Ni2Cu3 (Immm, No. 71) (biaxially strained by +2% in the (100) plane, cell otherwise fixed) was studied in AM05, where its net magnetization equals 0.1 Bohr magnetons per atom.

Within PET-OMAD-S (machine-learned potential), PtCuZn4 (C2/m, No. 12) is found to have a bulk modulus K of 133 GPa.

NaHg2GaS4 (Ama2, No. 40) was studied in hybrid DFT (HSE06), where its calculated energy band gap equals 1.5 eV.

MnFe3Ni8 (Fmmm, No. 69) was studied in MEAM (force field), where its wavenumber of the lowest-lying optical phonon at the Brillouin zone centre (negative if imaginary) equals 86.07 cm-1.